Simulation summary

Calculations on a surface Hf atom (bonded to 6 O; 1.1 Å below the surface's top heavy atom; one of 4 alike) of pristine (001) facet of m-HfO2 with HSE06 ΔSCF on r²SCAN+rVV10 geometries (remark: its lab check passed, but had no case like this; the surface is metastable, as it has a lower form; less sure for a transition metal in a compound) yield a Hf 4f7/2 CLS relative to the substrate component of -0.14 eV.